| crystal | method | remark | adsorption energy of the atom from vacuum, after it has incorporated into or reconstructed the surface [eV] |
|---|---|---|---|
| a single Co adatom on Cu(100) with Ta in a quarter of its top layer | r²SCAN+rVV10 | this method missed its lab check on metal adatoms; probably depends on the cell's size; the added element's arrangement is assumed; one such structure, met by chance | -5.167 |